With ωB97M-V//r2SCAN+rVV10, we obtain for the reaction [C4H7O2]* + Hf(NMe2)4 → NMe2* + [C4H7O2]Hf(NMe2)3* (Hf(NMe2)4 = tetrakis(dimethylamido)hafnium) at a full inhibitor layer of butanoic acid (bound by nPrCOOH + OH* → C4H7O2* + H2O; 5.0 per nm²), less one molecule per cell, on amorphous HfO2 with 6.7 OH per nm² (1.19 nm² cell) (remark: not checked against measurements; one patch of a glass that a learned potential made) a final-state energy with products adsorbed, relative to reactants at infinite separation of 1.70 eV.

With transition-state theory on rev-vdW-DF2//r2SCAN+rVV10, we obtain for the reaction C6H17N2Si* → CH2* + C5H15N2Si* at a full inhibitor layer of bis(dimethylamino)dimethylsilane (bound by SiMe2(NMe2)2 → SiC6H17N2* + ½ H2; 2.0 per nm²) on bare Mo(110) (1.54 nm² cell) (remark: r2SCAN+rVV10 missed its lab check on layers' densities and losses; with estimated vibrations) an E$_a$(forward, 250 °C) in the Arrhenius rate law of 0.18 eV, a base-10 logarithm of the forward rate constant in s⁻¹ at 250 °C of 11.1 and a log10 of the gross forward rate per site in s⁻¹ at 250 °C, not corrected for the reverse reaction of 11.1.

With transition-state theory on HSE06-D3(BJ)//r2SCAN+rVV10, we obtain for tetrakis(ethylmethylamido)hafnium adsorbed on a-SiO$_2$ (4.1 Si-CH$_3$/nm²) (1.45 nm² cell) (remark: not checked against measurements; one patch of a glass that a learned potential made; the slab may have a lower form) an E$_a$(molecular desorption, 250 °C) in the Arrhenius rate law of 0.90 eV, a decadic logarithm of the molecular desorption rate constant in s⁻¹ at 150 °C of 8.4, a decadic logarithm of the molecular desorption rate constant in s⁻¹ at 250 °C of 10.5, a decadic logarithm of the molecular desorption rate constant in s⁻¹ at 350 °C of 11.9 and a decadic logarithm of the molecular desorption rate constant in s⁻¹ at 450 °C of 12.8.

Calculations on the reaction [C8H17S]* + HfCp(NMe2)3 → NMe2* + [C8H17S]Hf(C5H5)(NMe2)2 (HfCp(NMe2)3 = (cyclopentadienyl)tris(dimethylamido)hafnium) at a full inhibitor layer of 1-octanethiol (bound by OctSH → C8H17S* + ½ H2; 6.1 per nm²) on W(110) (clean surface) (1.48 nm² cell) with rev-vdW-DF2//r2SCAN+rVV10 (remark: not checked against measurements; an inhibitor lifts off the surface, over an unknown barrier; from a constrained structure, not a true saddle) yield an E$_{TS}$ − E(separated reactants) of 10.41 eV and an activation barrier from the adsorbed state of 10.85 eV.

With optB88-vdW//r2SCAN+rVV10, we obtain for the reaction 2 C8H17S* → C16H34S* + S* at a full inhibitor layer of 1-octanethiol (bound by OctSH → C8H17S* + ½ H2; 5.6 per nm²) on bare TiN(100) (1.78 nm² cell) (remark: r2SCAN+rVV10 missed its lab check on layers' densities and losses; other bonds change too; the products may lie far above their lowest places) a reaction energy with products adsorbed of 0.77 eV.

With transition-state theory on r2SCAN+rVV10, we obtain for the reaction Ru(EtCp)2 → C14H17Ru* + H* (by C-H scission; Ru(EtCp)2 = bis(ethylcyclopentadienyl)ruthenium) at a full inhibitor layer of pinacolborane (bound by HBpin → BC6H12O2* + ½ H2; 2.5 per nm²), less one molecule per cell, on Ru(0001) (clean surface) (1.57 nm² cell, gas at 10 Pa) (remark: not checked against measurements; a spectator ligand has slipped on or left its metal; an unconfirmed saddle; with estimated vibrations) a decadic logarithm of the reverse reaction rate constant, k in s⁻¹, at 250 °C of 7.9.

With r2SCAN+rVV10, we obtain for the reaction Hf(OiPr)4 → C12H27HfO4* + H* (by C-H scission; Hf(OiPr)4 = tetraisopropoxohafnium) on Co(0001) (clean surface) (1.47 nm² cell) (remark: this method missed its lab check on barriers) an activation barrier from the adsorbed state of 0.89 eV and an E$_{TS}$ − E(separated reactants) of -1.74 eV.

With r2SCAN+rVV10, we obtain for the reaction MoCl5 → MoCl4* + Cl* on bare Si-Co-Si-terminated CoSi$_2$(111) surface (1.10 nm² cell) (remark: this method missed its lab check on barriers; a lower, reacted state exists) an activation barrier from the adsorbed state of 0.12 eV.

With r2SCAN+rVV10, we obtain for the reaction Ru(tmm)(CO)3 → RuC7H6O3* (in which its C bonds to the surface's O; Ru(tmm)(CO)3 = tricarbonyl(trimethylenemethane)ruthenium) on bare amorphous Al2O3 (1.11 nm² cell) (remark: one patch of a glass that a learned potential made) a q$_B$(reacting Ru, TS) from Bader charge analysis of 0.86 e.

With HSE06-D3(BJ)//r2SCAN+rVV10 with a ωB97M-V cluster correction, we obtain for the reaction O-H* + MoCl5 → O-MoCl4* + HCl on Si0.5Ge0.5(100), with OH on each dimer's Si and H on its Ge, on alternate sides of the row (1.22 nm² cell) (remark: not checked against measurements; one random arrangement of the alloy) a final-state energy with products adsorbed, relative to reactants at infinite separation of -1.48 eV, a reaction energy including product desorption, relative to the separated reactants of -1.18 eV and an E$_{des}$ of the gaseous product of 0.30 eV.

With transition-state theory on rev-vdW-DF2//r2SCAN+rVV10, we obtain for MoCl5 adsorbed on a full inhibitor layer of (dimethylamino)trimethylsilane (bound by SiMe3(NMe2) → SiC5H14N* + ½ H2; 1.9 per nm²) on bare Cu(110) (1.08 nm² cell, gas at 10 Pa) (remark: not checked against measurements; the inhibitors move aside, over an unknown barrier; with estimated vibrations) a log₁₀ of the equilibrium fractional surface coverage of the undissociated molecule at 400 °C, reactions excluded of 0.0.

With r2SCAN+rVV10, we obtain for the reaction GeCl4 → GeCl3* + Cl* (opening one of the surface's Si-Si bonds) on H-terminated Si(110) (one H per top-layer Si atom) (1.25 nm² cell) (remark: not checked against measurements) a final-state energy with products adsorbed, relative to reactants at infinite separation of 0.58 eV.

Calculations on the reaction O-H* + Ru(EtCp)2 → O-Ru(EtCp)* + EtCpH (Ru(EtCp)2 = bis(ethylcyclopentadienyl)ruthenium) at a full inhibitor layer of 3-hexyne (bound by hexyne + H* → C6H11*; 2.7 per nm²) on a-MoO$_3$ surface (4.1 OH nm⁻²) representing the native oxide of molybdenum (1.46 nm² cell, gas at 10 Pa) with transition-state theory on rev-vdW-DF2//r2SCAN+rVV10 (remark: not checked against measurements; a higher saddle may lie on the way; a lower path may exist; from a constrained structure, not a true saddle; one patch of a glass that a learned potential made; with estimated vibrations) yield a log₁₀ of the net reaction rate per surface site (s⁻¹) at 150 °C, side reactions ignored of -26.1, a log₁₀ of the net reaction rate per surface site (s⁻¹) at 250 °C, side reactions ignored of -21.3 and a log₁₀ of the net reaction rate per surface site (s⁻¹) at 350 °C, side reactions ignored of -18.1.

Calculations on the reaction Cl* + Hf(NEtMe)4 → NEtMe* + HfCl(NEtMe)3 (Hf(NEtMe)4 = tetrakis(ethylmethylamido)hafnium) on β-Si$_3$N$_4$(0001) covered with Cl (6.0 nm⁻²) and NH (6.0 nm⁻²) (1.50 nm² cell, gas at 10 Pa) with transition-state theory on ωB97M-V//r2SCAN+rVV10 (remark: r2SCAN+rVV10 missed its lab check on sticking probabilities) yield an Arrhenius parameter E$_a$ for the rate constant from the adsorbed state at 250 °C of 2.40 eV, a decadic logarithm of the rate coefficient in s⁻¹ for reaction out of the adsorbed state at 250 °C of -14.8, a decadic logarithm of the reverse reaction rate constant, k in s⁻¹, at 250 °C of -21.5 and a log10 of the reactive uptake coefficient at 250 °C of -27.0.

With r2SCAN+rVV10, we obtain for MoO2Cl2 adsorbed on a full inhibitor layer of (dimethylamino)trimethylsilane (bound by SiMe3(NMe2) → SiC5H14N* + ½ H2; 2.0 per nm²) on Rh(111) (clean surface) (0.99 nm² cell) (remark: not checked against measurements; r2SCAN+rVV10's magnetism here may be an artefact) an adsorption energy for molecular (undissociated) adsorption, negative if favorable of -2.12 eV.